| compound | symmetry | case | method | remark | result | experiment |
|---|---|---|---|---|---|---|
| LaScGa₂ | Fm3̄m | - | GGA-PBEsol | - | Debye temperature Θ_D from the average sound velocity 301.6 K | - |
| BaCu₃ | R3̄m | - | GGA-PBEsol | - | resistivity ρ at 300 K 23.2 μΩ-cm | - |
| Cd₂Si₂P₃As | C2 | - | r2SCAN meta-GGA | - | formation energy -0.26 eV atom⁻¹ | - |
| AlBiO₃ | C2/m | +1% biaxial strain in the (001) plane | MS1 | - | strain energy E_s 0.906 meV per atom; average in-plane stress (tensile positive) 1.655 GPa | - |
| MgIn3 | I4/mmm | on the lattice of TiIn3 | HSE06 hybrid DFT | - | lowest zone-centre optic mode frequency (negative when imaginary) 69.64 cm-1 | - |
| MgCd3O4 | I4/mmm | - | GGA-PBEsol | - | reflectance (589 nm) 20.82 %; real part of the complex refractive index at 589 nm 2.600; imaginary refractive index (589 nm) 0.419; real part of the complex refractive index at 193 nm 2.025; imaginary refractive index (193 nm) 0.847 | - |
| ZrTiGe2O8 | Immm | - | GGA-PBEsol | - | volume per atom 10.5 Å3/atom | - |
| V2Mo | I4/mmm | - | GGA-PBEsol | - | formation energy -0.09 eV atom⁻¹ | - |
| Au₂In | I4/mmm | - | GGA-PBEsol | - | bulk elastic modulus 115 GPa | - |
| Ga₃B₂P₅ | Imm2 | - | r2SCAN meta-GGA | without LO-TO splitting | highest Γ-point phonon frequency 692 cm-1 | - |
| WSe₂ | P4₂/mnm | - | SCAN | doubtful: it includes the strain energy of another functional's geometry | formation energy 0.00 eV atom⁻¹ | WSe2 (P63/mmc): formation enthalpy = -190.2 kJ/mol (298.15 K, third-law evaluation of vapour pressures at 1173-1423 K, uncertainty 10 kJ/mol, Knudsen effusion) |
| Sc₂InAlN₄ | Cm | - | HSE06 hybrid DFT | - | calculated E_g (direct) 2.647 eV | - |